Task: estimate the r2SCAN+rVV10 result for the reaction O-H* + HfCl4 → O-HfCl3* + HCl (first ligand exchange) on amorphous SiO2 with an areal OH density of 4.1 groups/nm² (lateral cell area of 1.45 nm²) (remark: one patch of a glass that a learned potential made; the reference surface relaxed to a lower form).
Answer: change in activation energy on including ZPE, with the adsorbed state as the initial state -0.10 eV, difference in zero-point energy between the transition state and the separated reactants -0.09 eV, change in the pre-reaction adsorption energy on including ZPE 0.02 eV and ΔZPE of reaction (separated reactants → separated products) -0.09 eV

Task: estimate the r2SCAN+rVV10 result for the reaction Si-H* + AlMe2(OiPr) → Si-AlMe(OiPr)* + CH4 (ligand exchange on a hydrogen-ended surface) on silicon (111) surface with one Si–H bond per top-layer atom (lateral cell size 1.15 nm²).
Answer: change in zero-point energy from the adsorbed initial state to the transition state 0.00 eV, zero-point vibrational energy (ZPVE) correction to the transition state energy with respect to the isolated reactants 0.00 eV, vibrational zero-point contribution to the adsorption energy ΔE_ads in the pre-reaction complex 0.00 eV and ΔZPE (separated reactants → separated products) 0.06 eV